DFT results

YZrMnB6 in Pbam by r2SCAN -> shear modulus 223 GPa, Young's modulus 507 GPa